| Compound | Symmetry | System | Functional | Remark | Result |
|---|---|---|---|---|---|
| In-Zn-O in the amorphous phase (In:Zn at. ratio 5:1) | - | O atom (bonded to 3 In and 1 Zn at 2.10 to 2.20 Å), defect-free, quenched sample 6 | HSE06 on r2SCAN geometries | such values missed their lab check; a learned potential made the glass; the sign means little, as η is near 1 | quadrupole coupling C_Q of ¹⁷O 1.30 MHz |
| solution-phase Si-Si bond oxidation of SiH(SiH$_3$)$_2$-SiH$_3$ (Si cluster model, oxidizer: H$_2$O$_2$, solvent: water) | - | 1 further explicit water, etchant at 1 mol/L, an alternative to the lowest path found, one-step oxidation | ωB97M-V/SMD//B3LYP-D4 | this method missed its lab check | Gibbs energy barrier at 25 °C (largest rise from the reactants or any minimum reached first) 148.0 kJ/mol |
| TaI5 adsorbed on Si-terminated TaSi2(10-12) precovered with 3.9 N(CH3)2 per nm² | - | 1.53 nm² cell | RPBE//rev-vdW-DF2 | the same calculation in rev-vdW-DF2 missed its lab check on clean surfaces; an adsorbed state may be short-lived; it may split as it lands | adsorption energy (negative if bound) 0.06 eV |
| HfSiO$_4$ (hafnium orthosilicate) | I4$_1$/amd | point defect Fe$_\text{Hf}$, charge -1, spin 5/2, about D2d symmetry, nucleus: O with 1 Si at 1.63 Å and 2 Hf at 2.12 to 2.27 Å, 4.49 Å from the atom with the most spin, mean of 4 alike | DD-PBE0 on HSE06 geometries | - | isotropic ¹⁷O hyperfine coupling a -0.41 MHz; axial ¹⁷O hyperfine coupling b (A∥ = a + 2b) -0.24 MHz; quadrupole coupling eQVzz/h of ¹⁷O -2.93 MHz; net spin on the atom (in its Voronoi cell) 0.004 electrons |
| an extra Na atom in amorphous GeS2 | - | charge +1, Fermi level at mid-gap, mean over cells' lowest sites | HSE06 on r2SCAN geometries | not checked against measurements; a learned potential made the glass; the guest binds to a flaw of the glass in some cells; the glass settled further in some cells | solution energy (against a free Na atom) -2.83 eV |
| β-Si$_3$N$_4$(0001) (NH$_2$: 6.0 nm⁻², NH: 6.0 nm⁻²) | - | gain peak (mostly the bend of NH bonded to two Si) in the infrared difference spectrum (after less before, reacting groups only, field normal to the surface, 20 cm-1 line width) of the step N-H* + N-Hf(NH2)3* → (N)2Hf(NH2)2* + NH3 (earlier: HfCl4 binds at N-H and loses Cl as HCl, then NH3 replaces the grafted group's Cl with NH2, releasing HCl (three times)), 1.5 nm² cell | r2SCAN+rVV10 | such values missed their lab check in r2SCAN+rVV10; the product may have lower forms | harmonic wavenumber 1196 cm-1 |
| pristine am-Al$_2$O$_3$ surface | - | Cl atom (bonded to Al of the surface) of reacted BCl3 (split into BCl2 (on Al and O) and Cl (on Al)), coverage 0.90 per nm² | r2SCAN ΔSCF on r2SCAN+rVV10 geometries | its lab check passed, but had no case like this; one small patch, and a learned potential made the glass; other products may be lower | core-level Cl 2p3/2 binding energy (from the vacuum level of the adsorbate-free surface, calibrated to one measured line) 204.30 eV |
| amorphous oxide with a metal composition of In:Ga:Zn = 4:1:1 | - | H atom (of a hydroxyl; nearest O at 1.019 and 1.58 Å; its O has Ga at 1.94 Å (which has 4 O), In at 2.20 Å (3 O), In at 2.32 Å (6 O)) at interstitial H (charge -1; as a hydroxyl; nearest metals Ga at 2.5 Å, Ga at 2.5 Å, In at 2.6 Å, In at 2.7 Å and In at 2.8 Å) | r²SCAN | such values missed their lab check, which had only other elements; a learned potential made the glass; the structure isn't a minimum in HSE06; metals trap two of the electrons, and in HSE06 such forms are almost never as stable as charge +1 | quadrupole coupling C_Q of ²H 0.155 MHz; field-gradient asymmetry η 0.06 |